DFT results

Within r2SCAN+rVV10, Pb2BaSb2 in R-3m is found to have an interband ε2 at 0.5 eV of 1.2, an interband ε2 at 0.75 eV of 1.6, an interband ε2 at 1 eV of 4.7, an interband ε2 at 1.25 eV of 9.9, an interband ε2 at 1.5 eV of 14 and an interband ε2 at 2 eV of 20.